Computed values

According to r2SCAN+rVV10, LaSbS (space group P4/nmm) (spin-unpolarized) has a V/N of 26.3 Å³ per atom. At the r²SCAN level, the (001) surface plane of scheelite-type zirconium orthogermanate shows an E_surf of 1.14 J m-2. At the r²SCAN level, GaZr3C (space group Pm-3m) shows an enthalpy of formation of -0.62 eV/atom. According to r²SCAN, CuV2 (space group Immm) has a theoretical bandgap energy of 0.00 eV. At the r2SCAN+U level, the (100) surface plane of bismuth cobaltate (BiCoO3) (space group Pnma) (on: cation) shows a cation-site NH3 adsorption energy of -0.86 eV. According to r²SCAN, RbNaTiO3 (space group C2/c) has a shear modulus G of 22 GPa and an elastic modulus of 59 GPa. According to r2SCAN+rVV10, the neutral V_Ag defect in imiterite (HgAg2S2) (space group P2_1/c) (in the silver-rich limit) has a defect formation enthalpy ΔHf of 1.15 eV. According to r²SCAN, the (111) surface plane of ZrBiO4 (space group P2/c) has a valence band maximum below the vacuum level of 6.05 eV. According to r²SCAN, the (100) surface plane of Cu3Te2 (space group P2_1/m) has an E_surf of 0.10 J m-2. According to r2SCAN+rVV10, Al8As7N (space group F-43m) has a shear modulus G of 48 GPa and an elastic modulus of 120 GPa. At the r2SCAN+U level, CoCu16Y7O32 (space group P1) (remark: the magnetic order is undecided) shows a total magnetic moment per atom of 0.07 μB per atom. According to r²SCAN, the (102) surface plane of InVRu2 (space group P4/mmm) has an E_surf of 2.06 J m-2. According to r²SCAN, Ga7AgSi8O28 (space group P1) has a cohesive energy Ec of 5.59 eV/atom. According to HSE, Sc2Sr2O5 (space group Cmce) has a theoretical bandgap energy of 4.90 eV. According to r²SCAN, ZnCu2SiSe2S2 (space group C2) has a shear modulus G of 35 GPa and an elastic modulus of 91 GPa. At the r²SCAN level, VCu3Se3S (space group R3m) shows an enthalpy of formation of -0.62 eV/atom. At the r²SCAN level, the (10-11) surface plane of CuSrP (space group P6_3/mmc) shows an E_surf of 0.91 J m-2. At the r²SCAN level, Fe3TmSi2 (space group P6/mmm) (remark: 4f moments left out) shows a max. atomic moment of 2.24 Bohr magnetons, a μ_0M_s of 0.00 T, a spin polarization ratio at the Fermi energy (absolute value) of 0.00 % and an energy of the lowest non-ferromagnetic order relative to the ferromagnetic state of -86 meV per magnetic atom. According to r²SCAN, the (131) surface plane of monoclinic Nb6C5 has a vacuum work function of 3.66 eV. According to r2SCAN+rVV10, Pr5Ge2Te2 (space group Cmce) has an enthalpy of formation of -1.26 eV/atom. At the r2SCAN+rVV10 level, the (101) surface plane of TaXe8I7F56 (space group I4) shows an E_surf of 0.14 J m-2. At the r2SCAN+DMFT at 600 K level, Ni7GdO12 (space group Im-3) (double counting: following, kelvin: 600) shows a spectral weight on magnetic ions normalised to the total at the poorer edge of the DMFT energy gap, assigned 0 if there is no gap or a broad band sets it of 0.00 %. At the r2SCAN+D4 level, Ta7Ag4SbF48 (space group P1) shows a V/N of 14.4 Å³ per atom. According to r2SCAN+rVV10, the (100) surface plane of Bi4Te5S (space group C2/m) has an E_surf of 0.15 J m-2. At the r²SCAN level, the neutral V_Zn defect in Zn3Pd2Ca3 (space group Cmcm) shows a change in total cell magnetization due to one vacancy of 0.00 Bohr magnetons. At the r2SCAN+rVV10 level, Pt5B2 (space group C2/c) shows an enthalpy of formation of -0.20 eV/atom. According to r²SCAN, interstitial S in Ti2InN (space group P63/mmc) (remark: with the framework broken) has a binding energy of an extra sulfur atom to the host lattice of -2.50 eV. At the r2SCAN, quasi-harmonic to first order level, pyroxene-type GaBiO3 shows a r2SCAN-calculated average linear thermal expansivity at room temperature of 5.5 ppm/K, a r2SCAN average linear TEC in the range 300–1000 K of 6.6 ppm/K, an average Grüneisen parameter at room temperature (r2SCAN) of 0.61 and a constant-volume thermal pressure coefficient at room temperature from the r2SCAN functional of 1.44 MPa/K. According to r²SCAN, the (113) surface plane of In2Tm13 (space group P-1) (remark: perhaps lowered by a distortion) has an E_surf of 1.04 J m-2. At the r²SCAN level, Al4Ta2Zr (space group I4/mmm) shows a compression modulus of 145 GPa. At the r²SCAN level, the Ni_i defect in Ga4SrO7 (space group C2/c) shows a binding energy of an extra nickel atom to the host lattice of -2.50 eV, a volume occupied by a single inserted Ni atom of 3.3 Å³ and a change in total magnetization of the cell upon insertion of one Ni atom of 0.00 Bohr magnetons. According to r²SCAN, the (170) surface plane of tungsten aluminium boride MAB phase has an E_surf of 2.17 J m-2.